DFT results

## PtTlLiO₄ (space group Imma)
r2SCAN results
b-axis electron effective mass: 0.56 m0
electron effective mass along [001]: 0.64 m0
electron effective mass m_e* along the a direction: 0.69 m0

## C₆H₃ClN₂O₄ (space group P2₁2₁2₁)
r²SCAN+rVV10 results
electron effective mass along [001]: 2.9 m0
electron effective mass m_e* along the a direction: 4.6 m0

## NH4H2PO4 (space group P212121)
r²SCAN+rVV10 results
electron effective mass along [001]: 0.55 m0
electron effective mass m_e* along the a direction: 0.55 m0
b-axis electron effective mass: 0.57 m0

## RuRbHCl₆ (space group P1̄)
r²SCAN+rVV10 results
electron m* at 8° relative to [101̄]: 4.1 m0
effective mass of electrons (10° from the normal to the a–c plane): 14 m0
electron m* at 6° relative to [101]: 49 m0

## PaCuFrS₃ (space group Cmcm)
r²SCAN+rVV10 results
electron effective mass m_e* along the a direction: 3.8 m0
electron effective mass along [001]: 9.8 m0
b-axis electron effective mass: 27 m0

## KV2AsO8 (space group C2/m)
r2SCAN results
b-axis electron effective mass: 1.0 m0
electron effective mass m_e* along the a direction: 11 m0

## Zr₄Sr₃BaO₁₂ (space group Pm)
r2SCAN results
effective electron mass m*_e (∥ [101̄]): 0.53 m0
b-axis electron effective mass: 0.56 m0
effective electron mass m*_e (∥ [101]): 2.2 m0

## MnFr₃O₄ (space group Imm2)
r²SCAN+U+rVV10 results
b-axis electron effective mass: 5.1 m0
electron effective mass along [001]: 19 m0